{"formula": "Rb2KCaBr5", "sg": "Immm", "xc": "r2SCAN+rVV10", "ΔE_f [eV/atom]": -2.04}
{"formula": "monoclinic ZrAu6Zn", "sg": "C2/m, no. 12", "xc": "DFT (r2SCAN)", "remark": "metallic, and in good metals electrons carry most of the heat", "B/G": 5.31, "longitudinal sound velocity [km/s]": 3.42, "speed of sound (transverse waves) [km/s]": 1.33, "average speed of sound [km/s]": 1.50, "θ_D [K]": 172, "minimal lattice thermal conductivity (k_min) [W m⁻¹ K⁻¹]": 0.50}
{"formula": "orthorhombic Sr3Ag6Sb5", "sg": "Pmmn, no. 59", "xc": "r2SCAN+rVV10", "number of electrons in occupied 4d states per Ag atom": 9.8, "barycentre of the filled part of the Ag 4d band referenced to the Fermi energy [eV]": -4.99, "number of electrons in occupied 5s states per Sb atom": 1.8, "barycentre of the filled part of the Sb 5s band referenced to the Fermi energy [eV]": -9.39, "number of electrons in occupied 5p states per Sb atom": 4.2, "barycentre of the filled part of the Sb 5p band referenced to the Fermi energy [eV]": -2.56}
{"formula": "tetragonal Cu2GeSiAs4", "sg": "I-4, no. 82", "xc": "DFT (r2SCAN)", "unscreened plasma frequency [eV]": 3.89, "rms electron group velocity at E_F [×10⁵ m/s]": 4.76, "ρ_0λ product [×10⁻¹⁶ Ω m²]": 17.8, "lowest plasma frequency ω_p [eV]": 3.78, "highest plasma frequency ω_p in any direction [eV]": 4.12, "ρλ product along the best axis [×10⁻¹⁶ Ω m²]": 16.3}
{"formula": "orthorhombic AuSb2Se", "sg": "Pmmm, no. 47", "xc": "DFT (r2SCAN)", "imaginary part of the interband dielectric function at 3 eV": 11, "imaginary part of the interband dielectric function at 5 eV": 3.2}
{"formula": "tetragonal LaCuAsP", "sg": "I4/mmm, no. 139", "xc": "DFT (r2SCAN)", "EFG tensor eigenvalue V_zz for La [×10²¹ V/m²]": 0.87, "EFG asymmetry parameter η at the La site": 0.00, "La quadrupolar coupling magnitude [MHz]": 4.32, "highest NQR transition frequency for La [MHz]": 0.926, "EFG tensor eigenvalue V_zz for Cu [×10²¹ V/m²]": 0.71, "EFG asymmetry parameter η at the Cu site": 0.00}
{"formula": "orthorhombic Ni14IrGe", "sg": "Amm2, no. 38", "xc": "DFT (r2SCAN)", "number of electrons in occupied 3d states per Ni atom": 8.8, "barycentre of the filled part of the Ni 3d band referenced to the Fermi energy [eV]": -2.27, "number of electrons in occupied 5d states per Ir atom": 8.1, "barycentre of the filled part of the Ir 5d band referenced to the Fermi energy [eV]": -3.74, "number of electrons in occupied 4s states per Ge atom": 1.5, "barycentre of the filled part of the Ge 4s band referenced to the Fermi energy [eV]": -10.28}
{"formula": "rhombohedral SrPbAc2O6", "sg": "R3, no. 146", "xc": "DFT (r2SCAN)", "m_h* (ab plane) [mₑ]": 2.2, "hole mass parallel to the c-axis [mₑ]": 4.8}
{"formula": "trigonal KCuOsBr6", "sg": "P312, no. 149", "xc": "r2SCAN+rVV10", "J_s [T]": 0.087, "spin polarization at the Fermi level [%]": -100}
{"formula": "rhombohedral Ba2OS", "sg": "R-3m, no. 166", "xc": "hybrid DFT (HSE06)", "calculated bandgap energy [eV]": 3.04}
{"formula": "tetragonal Cr5Ir", "sg": "P4/mmm, no. 123", "xc": "DFT (r2SCAN)", "ΔE_f [eV/atom]": 0.02}
{"formula": "C14H13BrF4N2O", "sg": "P-1", "xc": "r2SCAN+rVV10", "hole effective mass along a [mₑ]": 6.2, "hole effective mass at 8° from [011] [mₑ]": 33}